crystal & case & functional & remark & result \\
\hline
C vacancy near the interface of SiO$_{2}$ on the polar faces of 4H-SiC (model 3) & 6.4 Å deep in 4H-SiC from interface 1, SiO$_{2}$ on the (0001) Si face, 4-fold Si-coordinated site & HSE & one site in one model & total spin magnetization in charge state +2 0.00 Bohr magnetons; d(Si–Si), shortest across the vacancy in the +2 charge state 3.25 Å \\
V_O + N near the Al$_{2}$O$_{3}$/In$_{0.5}$Ga$_{0.5}$As(110) interface & within the amorphous Al$_{2}$O$_{3}$ network, 0.3 Å beyond interface 1, where the upper (110) surface of In$_{0.5}$Ga$_{0.5}$As joins it & HSE & one site in one model & total spin magnetization in charge state +2 1 Bohr magnetons; closest-neighbor bond length of the N atom, to Al, charge state +2 1.884 Å; intrinsic atomic orbital (IAO) partial charge of N in charge state +2 -0.91 e; peak single-atom spin from Hirshfeld population analysis, on As, in the +2 charge state 0.70 Bohr magnetons \\
H interstitial close to the Ge(111)/GeO$_{2}$ interface & d = 1.5 Å from interface 1 into a-GeO$_{2}$, bonding: 1 O (q = +1), 1 O (q = -1) & HSE & one site in one model; the H stays a proton, with its electrons on the stack's own atoms & total spin magnetization in charge state 0 1 Bohr magnetons; closest-neighbor bond length of the H atom, to O, charge state 0 0.979 Å; intrinsic atomic orbital (IAO) partial charge of H in charge state 0 0.38 e; peak single-atom spin from Hirshfeld population analysis, on Ge, in the 0 charge state 0.45 Bohr magnetons \\
interstitial O near the SiO$_{2}$/Si$_{0.5}$Ge$_{0.5}$(001) interface, with the Si$_{0.5}$Ge$_{0.5}$ strained to Si & 1.9 Å into the amorphous SiO2 from interface 1, bonded to 2 Si at charge 0 & HSE & one site in one model & total spin magnetization in charge state 0 0.00 Bohr magnetons; closest-neighbor bond length of the O atom, to Si, charge state 0 1.614 Å; intrinsic atomic orbital (IAO) partial charge of O in charge state 0 -0.93 e \\
V_As near the HfO$_{2}$/InAs(001) interface (In-terminated InAs) & interface 1, upper (001) surface of InAs, cation-terminated, adjoining HfO$_{2}$: site 5.0 Å within InAs, bonded to 4 In & HSE & one site in one model & total spin magnetization in charge state -2 1 Bohr magnetons; d(In–In), shortest across the vacancy in the -2 charge state 3.04 Å; peak single-atom spin from Hirshfeld population analysis, on In, in the -2 charge state 0.15 Bohr magnetons \\
In on Si's site near the interface of amorphous SiO2 on amorphous InGaZnO4 (model 2) & 3.0 Å into the amorphous SiO2 from interface 1, at a site bonded to 4 O & HSE & one site in one model & total spin magnetization in charge state -1 0.00 Bohr magnetons; closest-neighbor bond length of the In atom, to O, charge state -1 1.989 Å; intrinsic atomic orbital (IAO) partial charge of In in charge state -1 1.34 e \\
isolated F adatom on a freestanding 2H-phase WS$_{2}$ monolayer biaxially stretched by 2% & - & HSE & such sites, shapes and spins missed their lab check & total spin magnetization for charge state +1 0.0 Bohr magnetons; nearest-neighbour F–S distance in charge state +1 1.58 Å; F atom height h relative to the outer atomic plane of the sheet at charge +1 1.38 Å; Bader charge of the F atom in charge state +1 -0.67 e; total spin magnetization for charge state 0 1 Bohr magnetons; nearest-neighbour F–S distance in charge state 0 1.85 Å \\
dangling Si bond with mixed Si2O back-bonding and added Br, near the interface of HfO$_{2}$/SiO$_{2}$ on Si(001) & d = 0.5 Å into Si, interface 4: lower Si(001)/SiO$_{2}$ & HSE & one site in one model; its depth differs with its charge & total spin magnetization in charge state 0 0.00 Bohr magnetons; closest-neighbor bond length of the Br atom, to Si, charge state 0 2.228 Å; intrinsic atomic orbital (IAO) partial charge of Br in charge state 0 -0.22 e \\
a Ga vacancy with added H near the interface of Al2O3 on GaN(0001) & 0.8 Å into the GaN from interface 1, the Ga face, (0001), of GaN against Al2O3 & HSE & one site in one model & total spin magnetization in charge state +3 1 Bohr magnetons; closest-neighbor bond length of the H atom, to N, charge state +3 1.016 Å; intrinsic atomic orbital (IAO) partial charge of H in charge state +3 0.31 e; peak single-atom spin from Hirshfeld population analysis, on N, in the +3 charge state 0.46 Bohr magnetons \\
V_S–Cl complex near the a-Al$_{2}$O$_{3}$/1L-MoS$_{2}$ interface & 1.5 Å inside the MoS$_{2}$ monolayer, measured from interface 1 & HSE06+D3(BJ) & one site in one model & total spin magnetization in charge state -1 2 Bohr magnetons; closest-neighbor bond length of the Cl atom, to Mo, charge state -1 2.491 Å; intrinsic atomic orbital (IAO) partial charge of Cl in charge state -1 -0.32 e; peak single-atom spin from Hirshfeld population analysis, on Mo, in the -1 charge state 0.76 Bohr magnetons \\
interstitial C near the interface of amorphous HfO2 on amorphous In3GaZn2O8 & 0.9 Å into the amorphous In3GaZn2O8 from interface 2, bonded to 3 O at charge +4, bonded to 1 In + 2 O at charge +2 & HSE & one site in one model; its depth differs with its charge & total spin magnetization in charge state +4 0.00 Bohr magnetons; closest-neighbor bond length of the C atom, to O, charge state +4 1.247 Å; intrinsic atomic orbital (IAO) partial charge of C in charge state +4 0.75 e \\
an O vacancy with added N near the interface of amorphous HfO2 on amorphous InGa3Zn2O8 & 1.4 Å into the amorphous InGa3Zn2O8 from interface 1 & HSE & one site in one model & total spin magnetization in charge state +1 0.00 Bohr magnetons; closest-neighbor bond length of the N atom, to O, charge state +1 1.441 Å; intrinsic atomic orbital (IAO) partial charge of N in charge state +1 -0.65 e \\
Si vacancy near the Al$_{2}$O$_{3}$/Si(001) interface & 4.6 Å into the Si from interface 2, the lower (001) face of Si against Al2O3, at a site bonded to 4 Si & HSE & one site in one model & total spin magnetization in charge state -1 1 Bohr magnetons; d(Si–Si), shortest across the vacancy in the -1 charge state 2.60 Å; peak single-atom spin from Hirshfeld population analysis, on Si, in the -1 charge state 0.41 Bohr magnetons \\
single Br atom on free-standing 1L h-BN with a four-atom vacancy of one N plus its three first neighbours & where the atom lands & HSE06-D3(BJ) on r2SCAN+rVV10 geometries & bonds of the sheet break open & magnetic moment from the integrated net spin density 1 Bohr magnetons; maximum magnitude of an atomic moment opposed to the main moment, PAW-sphere integrated 0.59 Bohr magnetons; largest absolute atomic moment inside the PAW augmentation sphere 0.60 Bohr magnetons; calculated zone-center energy gap in a periodic sheet of 68 atoms 2.02 eV \\